When O4VW (Pna21, no. 33) is calculated with r2SCAN+U shifted to the HSE06 gap, the refractive index at long wavelengths is 3.55, the electronic permittivity is 12.6, the refractive index at 589 nm is 2.23, the birefringence at long wavelengths is 0.382, the birefringence at 589 nm is 0.804 and the onset of direct absorption at 1 per μm is 0.48 eV. We ran r2SCAN+rVV10 shifted to the HSE06 gap on C4H7NO2S (P212121, no. 19) and found that its refractive index at long wavelengths is 1.70, its electronic permittivity is 2.89, its refractive index at 589 nm is 1.72, its birefringence at long wavelengths is 0.033, its birefringence at 589 nm is 0.034 and its Abbe number is 51. We ran r2SCAN shifted to the HSE06 gap on Th2PuO6 (P-3m1) and found that its refractive index at long wavelengths is 2.11, its electronic permittivity is 4.44, its refractive index at 589 nm is 2.15, its birefringence at long wavelengths is 0.040, its birefringence at 589 nm is 0.053 and its Abbe number is 31. We ran r2SCAN+U shifted to the HSE06 gap on CeCsNb2O7 (P4/mmm, no. 123) and found that its refractive index at long wavelengths is 2.02, its electronic permittivity is 4.09, its refractive index at 589 nm is 2.12, its birefringence at long wavelengths is 0.049, its birefringence at 589 nm is 0.119 and its onset of direct absorption at 1 per μm is 2.31 eV. When lanthanum chloride molybdate (LaMoO4Cl) (P21/c, no. 14) is calculated with r2SCAN shifted to the HSE06 gap, the refractive index at long wavelengths is 2.09, the electronic permittivity is 4.35, the refractive index at 589 nm is 2.14, the birefringence at long wavelengths is 0.036, the birefringence at 589 nm is 0.039 and the Abbe number is 27. We ran r2SCAN shifted to the HSE06 gap on HfTaN3 (Pnma) and found that its refractive index at long wavelengths is 3.57, its electronic permittivity is 12.8, its refractive index at 589 nm is 3.78, its birefringence at long wavelengths is 0.208, its birefringence at 589 nm is 0.846 and its onset of direct absorption at 1 per μm is 0.86 eV. We ran r2SCAN+rVV10 shifted to the HSE06 gap on Se5Tl4U (I4/m, no. 87) and found that its refractive index at long wavelengths is 3.21, its electronic permittivity is 10.3, its refractive index at 589 nm is 3.82, its birefringence at long wavelengths is 0.002, its birefringence at 589 nm is 0.114 and its onset of direct absorption at 1 per μm is 1.60 eV. When Ge3Li2MnO8 (R-3m, no. 166) is calculated with r2SCAN+U shifted to the HSE06 gap, the refractive index at long wavelengths is 1.81, the electronic permittivity is 3.26, the refractive index at 589 nm is 1.83, the birefringence at long wavelengths is 0.012, the birefringence at 589 nm is 0.011 and the Abbe number is 49. When Rb8ZrMo6O24 (C2/m) is calculated with r2SCAN shifted to the HSE06 gap, the refractive index at long wavelengths is 1.82, the electronic permittivity is 3.32, the refractive index at 589 nm is 1.86, the birefringence at long wavelengths is 0.033, the birefringence at 589 nm is 0.035 and the Abbe number is 33. We ran r2SCAN+rVV10 shifted to the HSE06 gap on C8H14N4NiO8 (C2/c) and found that its refractive index at long wavelengths is 1.76, its electronic permittivity is 3.09, its refractive index at 589 nm is 1.79, its birefringence at long wavelengths is 0.346, its birefringence at 589 nm is 0.383 and its Abbe number is 31. When BaZr(BO3)2 (R-3) is calculated with r2SCAN shifted to the HSE06 gap, the refractive index at long wavelengths is 1.77, the electronic permittivity is 3.13, the refractive index at 589 nm is 1.79, the birefringence at long wavelengths is 0.081, the birefringence at 589 nm is 0.086 and the Abbe number is 50. When LiPa3Rb3S8 (R-3m, no. 166) is calculated with r2SCAN+rVV10 shifted to the HSE06 gap, the refractive index at long wavelengths is 2.21, the electronic permittivity is 4.87, the refractive index at 589 nm is 1.93, the birefringence at long wavelengths is 0.255, the birefringence at 589 nm is 0.094 and the onset of direct absorption at 1 per μm is 1.79 eV. We ran r2SCAN+rVV10 shifted to the HSE06 gap on Na3Sc2Te6U (C2/m, no. 12) and found that its refractive index at long wavelengths is 2.76, its electronic permittivity is 7.62, its refractive index at 589 nm is 2.76, its birefringence at long wavelengths is 0.359, its birefringence at 589 nm is 0.223 and its onset of direct absorption at 1 per μm is 1.24 eV. We ran r2SCAN+rVV10 shifted to the HSE06 gap on Bi2Se6Sr3 (R-3m, no. 166) and found that its refractive index at long wavelengths is 2.93, its electronic permittivity is 8.58, its refractive index at 589 nm is 3.56, its birefringence at long wavelengths is 0.194, its birefringence at 589 nm is 0.493 and its onset of direct absorption at 1 per μm is 1.87 eV. We ran r2SCAN shifted to the HSE06 gap on PbZnF6 (R-3) and found that its refractive index at long wavelengths is 1.60, its electronic permittivity is 2.56, its refractive index at 589 nm is 1.63, its birefringence at long wavelengths is 0.011, its birefringence at 589 nm is 0.013 and its Abbe number is 31. When Br4Cl2In2Zr (C2/m, no. 12) is calculated with r2SCAN+rVV10 shifted to the HSE06 gap, the refractive index at long wavelengths is 2.20, the electronic permittivity is 4.86, the refractive index at 589 nm is 2.33, the birefringence at long wavelengths is 0.067, the birefringence at 589 nm is 0.100 and the Abbe number is 11. When LiI·H2O (Pmma) is calculated with r2SCAN+rVV10 shifted to the HSE06 gap, the refractive index at long wavelengths is 1.83, the electronic permittivity is 3.34, the refractive index at 589 nm is 1.87, the birefringence at long wavelengths is 0.074, the birefringence at 589 nm is 0.080 and the Abbe number is 30. We ran r2SCAN+rVV10 shifted to the HSE06 gap on C8H11ClN4S (P-1) and found that its refractive index at long wavelengths is 1.83, its electronic permittivity is 3.35, its refractive index at 589 nm is 1.90, its birefringence at long wavelengths is 0.476, its birefringence at 589 nm is 0.571 and its Abbe number is 16. We ran r2SCAN shifted to the HSE06 gap on TlVO2F2 (P21/m) and found that its refractive index at long wavelengths is 2.05, its electronic permittivity is 4.21, its refractive index at 589 nm is 2.15, its birefringence at long wavelengths is 0.366, its birefringence at 589 nm is 0.474 and its Abbe number is 13. We ran r2SCAN+rVV10 shifted to the HSE06 gap on Br6CaCdRb2 (P21/c, no. 14) and found that its refractive index at long wavelengths is 1.79, its electronic permittivity is 3.21, its refractive index at 589 nm is 1.83, its birefringence at long wavelengths is 0.003, its birefringence at 589 nm is 0.003 and its Abbe number is 30. We ran r2SCAN shifted to the HSE06 gap on O9Ti4Tl2 (C2/m, no. 12) and found that its refractive index at long wavelengths is 2.25, its electronic permittivity is 5.06, its refractive index at 589 nm is 2.33, its birefringence at long wavelengths is 0.101, its birefringence at 589 nm is 0.109 and its Abbe number is 20. We ran r2SCAN shifted to the HSE06 gap on F12In3KTl2 (R-3m, no. 166) and found that its refractive index at long wavelengths is 1.57, its electronic permittivity is 2.46, its refractive index at 589 nm is 1.59, its birefringence at long wavelengths is 0.037, its birefringence at 589 nm is 0.041 and its Abbe number is 38. When Pb2VO(SeO3)3 (P21/c) is calculated with r2SCAN+U shifted to the HSE06 gap, the refractive index at long wavelengths is 2.02, the electronic permittivity is 4.09, the refractive index at 589 nm is 2.07, the birefringence at long wavelengths is 0.068, the birefringence at 589 nm is 0.074 and the Abbe number is 30. When H8KN4Nd (C2/c, no. 15) is calculated with r2SCAN shifted to the HSE06 gap, the refractive index at long wavelengths is 1.66, the electronic permittivity is 2.75, the refractive index at 589 nm is 1.69, the birefringence at long wavelengths is 0.036, the birefringence at 589 nm is 0.046 and the Abbe number is 31. When O7Rb3U2 (Cmcm, no. 63) is calculated with r2SCAN+U shifted to the HSE06 gap, the refractive index at long wavelengths is 1.94, the electronic permittivity is 3.75, the refractive index at 589 nm is 1.99, the birefringence at long wavelengths is 0.026, the birefringence at 589 nm is 0.019 and the Abbe number is 25. When CsF6KSn (P312, no. 149) is calculated with r2SCAN shifted to the HSE06 gap, the refractive index at long wavelengths is 1.36, the electronic permittivity is 1.86, the refractive index at 589 nm is 1.37, the birefringence at long wavelengths is 0.007, the birefringence at 589 nm is 0.007 and the Abbe number is 87. We ran r2SCAN+rVV10 shifted to the HSE06 gap on disulphur dichloride (S2Cl2) (Fdd2, no. 43) and found that its refractive index at long wavelengths is 2.02, its electronic permittivity is 4.08, its refractive index at 589 nm is 2.11, its birefringence at long wavelengths is 0.113, its birefringence at 589 nm is 0.142 and its Abbe number is 15. When BaS2Sn (Pmc21, no. 26) is calculated with r2SCAN+rVV10 shifted to the HSE06 gap, the refractive index at long wavelengths is 2.81, the electronic permittivity is 7.87, the refractive index at 589 nm is 3.05, the birefringence at long wavelengths is 0.413, the birefringence at 589 nm is 0.819 and the onset of direct absorption at 1 per μm is 1.31 eV. We ran r2SCAN+rVV10 shifted to the HSE06 gap on HfRb2S4 (Pbca, no. 61) and found that its refractive index at long wavelengths is 2.16, its electronic permittivity is 4.65, its refractive index at 589 nm is 2.28, its birefringence at long wavelengths is 0.133, its birefringence at 589 nm is 0.191 and its Abbe number is 11. When AsNaO5Sn (C2/c, no. 15) is calculated with r2SCAN shifted to the HSE06 gap, the refractive index at long wavelengths is 1.76, the electronic permittivity is 3.09, the refractive index at 589 nm is 1.78, the birefringence at long wavelengths is 0.044, the birefringence at 589 nm is 0.046 and the Abbe number is 42. When C11H18O4 (P21) is calculated with r2SCAN+rVV10 shifted to the HSE06 gap, the refractive index at long wavelengths is 1.59, the electronic permittivity is 2.54, the refractive index at 589 nm is 1.61, the birefringence at long wavelengths is 0.038, the birefringence at 589 nm is 0.039 and the Abbe number is 59. We ran r2SCAN+rVV10 shifted to the HSE06 gap on copper(II) metasilicate (CuSiO3) (Pmma, no. 51) and found that its refractive index at long wavelengths is 1.72, its electronic permittivity is 2.96, its refractive index at 589 nm is 1.74, its birefringence at long wavelengths is 0.101, its birefringence at 589 nm is 0.112 and its Abbe number is 46.